compound	symmetry	system	experiment	theory	computed widest band gap in the vicinity of the Fermi level [eV]	computed energy of the lowest unoccupied state relative to the highest occupied state [eV]
rutile SnO₂	P4₂/mnm, #136	N at the O position (N_O), under +3% of biaxial strain in the (001) plane, 6.25% N	undoped SnO2 (tetragonal, P42/mnm): band gap = 3.6 eV	r2SCAN meta-GGA	1.710	1.710